Simulation summary

- EuMoO4 (I41/a): r2SCAN+U+rVV10 net magnetic moment 1.17 μB/atom